Calculated properties

- Ba2Au3AgGa4 [C222], La substituting for Ba, 1 in 6: DFT (r2SCAN) density of states N(E) averaged over approximately E_F ± 0.4 eV 0.510 states/eV per atom
- NaLi2Rh3S6 [#148]: AM05 bulk elastic modulus 73 GPa